DFT results

Ca3Mg3N4 (C2) by MACE-MPA-0+D3(BJ) (machine-learned potential) (remark: doubtful: the cell and its end members may not have kept one structure) -> enthalpy of mixing ΔH_mix from the R-3c end members Ca3N2 and Mg3N2 60.96 meV atom⁻¹